PtS in P4_2/m, tetragonal, lutetium substituting for platinum (site 1 of 3), sublattice concentration 1/16 | PET-OMat-S (machine-learned potential) | substitution energy -2.93 eV
Ga2O3 in R3m, rhombohedral, silicon substituting for gallium (5-fold site), sublattice concentration 1/14 | HSE06 (remark: doubtful: it includes the strain energy of another functional's geometry) | substitution energy -0.41 eV
Nb3Te in Pm-3n, cubic, rhenium substituting for niobium, sublattice concentration 1/24 | OFR2 (remark: doubtful: it includes the strain energy of another functional's geometry) | substitution energy 1.27 eV
CaScSe2 in P4/mmm, Hf substituting for Ca, 1 in 8 | SCAN+rVV10 (remark: doubtful: it includes the strain energy of another functional's geometry) | substitution energy 2.63 eV
ScZnGaO4 in R3m, F substituting for O (next to 3 Sc and 1 Zn), 1 in 16 | SevenNet-l3i5 (machine-learned potential) | substitution energy 0.08 eV
FeB-type TiSi in Pnma, orthorhombic, silver substituting for silicon, sublattice concentration 1/16 | vdW-DF (remark: doubtful: it includes the strain energy of another functional's geometry) | substitution energy 2.20 eV
Hf3Te2 in I4/mmm, tetragonal, zinc substituting for hafnium (10-fold site), sublattice concentration 1/15 | rVV10 | substitution energy 0.89 eV
Ti3Zr3Ge2P in P-62m, hexagonal, niobium substituting for titanium, sublattice concentration 1/9 | HSE06 (remark: doubtful: it includes the strain energy of another functional's geometry) | substitution energy 0.43 eV
Nb4VN5 in P-6m2, O substituting for N (site 2 of 3), 1 in 20 | r²SCAN+D3(BJ) | substitution energy -1.25 eV
Al2Co2RhIrMn2 in P-4m2, tetragonal, indium substituting for iridium, sublattice concentration 1/4 | PBEsol | substitution energy 2.39 eV
Sn2LaBa3O9 in P-3m1, trigonal, aluminum substituting for tin, sublattice concentration 1/4 | MACE-MPA-0 (machine-learned potential) | substitution energy -1.41 eV
MgAl2Se4 in P-42m, As substituting for Se, 1 in 16 | r2SCAN | substitution energy 2.03 eV